{"compound": "zinc-blende ZnS(110), with one H2S for each top Zn, a third of them split into SH and H", "system": "recoil ejection of Zn(SH) from the surface, entire Zn(SH) fragment knocked perpendicularly away from the surface, initially held by 3 Zn–S bonds with its Zn atom 2.71 Å lower than the highest atom, lateral cell area 1.22 nm², 0 K", "method": "r2SCAN meta-GGA", "⟨d(Zn-S)⟩ to the surface before the kick [Å]": 2.36, "Zn-S bond length within the group before the kick [Å]": 2.29, "S-H bond length within the group before the kick [Å]": 1.35, "sum of Bader charges over the group's atoms prior to recoil [e]": 0.40, "Bader charge on the kicked Zn atom before the kick [e]": 0.92, "mean partial charge from Bader analysis on the sulfur attached to it before momentum transfer [e]": -0.79}